{"formula": "Bi2SeS2", "sg": "Pnma", "xc": "phonons at Γ and the response to a field (r2SCAN+rVV10)", "AMSET input static dielectric constant ε_0": 62.0, "effective polar optical phonon energy ħω_po [meV]": 23}
{"formula": "Sn2ZnCdCu4S8", "sg": "P-42m", "xc": "phonons at Γ and the response to a field (r2SCAN)", "AMSET input static dielectric constant ε_0": 12.5, "effective polar optical phonon energy ħω_po [meV]": 33}
{"formula": "Zn11SiSb9As", "sg": "P1", "case": "temperature: 600, bands: hse06, carriers: holes, doping: 19", "xc": "phonons at Γ and the response to a field (r2SCAN)", "AMSET input static dielectric constant ε_0": 32.5, "effective polar optical phonon energy ħω_po [meV]": 14}
{"formula": "InYN2", "sg": "R-3m", "case": "temperature: 600, bands: hse06, carriers: holes, doping: 19", "xc": "phonons at Γ and the response to a field (r2SCAN)", "AMSET input static dielectric constant ε_0": 35.3, "effective polar optical phonon energy ħω_po [meV]": 72}
{"formula": "GaZnHgCuTe4", "sg": "I-4", "case": "temperature: 900, bands: hse06, carriers: holes, doping: 19", "xc": "phonons at Γ and the response to a field (r2SCAN)", "AMSET input static dielectric constant ε_0": 14.9, "effective polar optical phonon energy ħω_po [meV]": 14}
{"formula": "Sn5AlNa", "sg": "P1", "case": "temperature: 900, carriers: holes, doping: 19", "xc": "phonons at Γ and the response to a field (r2SCAN+rVV10)", "AMSET input static dielectric constant ε_0": 19.6, "effective polar optical phonon energy ħω_po [meV]": 10}
{"formula": "Ag2HgGeS4", "sg": "I-42m", "case": "temperature: 900, bands: hse06, carriers: holes, doping: 19", "xc": "phonons at Γ and the response to a field (r2SCAN)", "AMSET input static dielectric constant ε_0": 14.1, "effective polar optical phonon energy ħω_po [meV]": 16}
{"formula": "GaInAu2Te4", "sg": "I222", "case": "temperature: 600, bands: hse06, carriers: electrons, doping: 19", "xc": "phonons at Γ and the response to a field (r2SCAN)", "AMSET input static dielectric constant ε_0": 10.6, "effective polar optical phonon energy ħω_po [meV]": 19}
{"formula": "Ga2SbAs", "sg": "I-42d", "xc": "phonons at Γ and the response to a field (r2SCAN+rVV10)", "AMSET input static dielectric constant ε_0": 15.1, "effective polar optical phonon energy ħω_po [meV]": 32}
{"formula": "InMgCuTe3", "sg": "Cm", "xc": "phonons at Γ and the response to a field (r2SCAN+rVV10)", "AMSET input static dielectric constant ε_0": 10.7, "effective polar optical phonon energy ħω_po [meV]": 23}
{"formula": "AgInS2", "sg": "Pna21", "case": "temperature: 600, bands: hse06, carriers: holes, doping: 19", "xc": "phonons at Γ and the response to a field (r2SCAN+rVV10)", "AMSET input static dielectric constant ε_0": 9.2, "effective polar optical phonon energy ħω_po [meV]": 34}
{"formula": "ZnCdSb2", "sg": "Pca2_1", "case": "temperature: 600, bands: hse06, carriers: holes, doping: 19", "xc": "phonons at Γ and the response to a field (r2SCAN+rVV10)", "AMSET input static dielectric constant ε_0": 30.5, "effective polar optical phonon energy ħω_po [meV]": 9}
{"formula": "MoLiO2", "sg": "P-1", "xc": "phonons at Γ and the response to a field (r2SCAN)", "AMSET input static dielectric constant ε_0": 19.9, "effective polar optical phonon energy ħω_po [meV]": 62}
{"formula": "CdBiTeI3", "sg": "P3m1", "case": "temperature: 900, bands: hse06, carriers: electrons, doping: 19", "xc": "phonons at Γ and the response to a field (r2SCAN)", "AMSET input static dielectric constant ε_0": 16.7, "effective polar optical phonon energy ħω_po [meV]": 15}
{"formula": "Bi4Te3S3", "sg": "R3m", "xc": "phonons at Γ and the response to a field (r2SCAN+rVV10)", "AMSET input static dielectric constant ε_0": 64.7, "effective polar optical phonon energy ħω_po [meV]": 24}
{"formula": "Be2SnGeP4", "sg": "I-4", "xc": "phonons at Γ and the response to a field (r2SCAN)", "AMSET input static dielectric constant ε_0": 11.3, "effective polar optical phonon energy ħω_po [meV]": 42}